InGaAl3Sb5 [R3m] | PET-MAD-S 1.6 (machine-learned potential) | formation energy from the elements: -0.24 eV per atom
Zn4SSe2Te [R3m] | LAK (remark: doubtful: it includes the strain energy of another functional's geometry) | formation energy from the elements: -0.83 eV per atom
rhombohedral Ba2Pt3 [R-3m, #166] | HSE06 hybrid DFT | formation energy from the elements: -0.77 eV per atom
ZnGa2O4 spinel | r2SCAN meta-GGA | formation energy from the elements: -2.01 eV per atom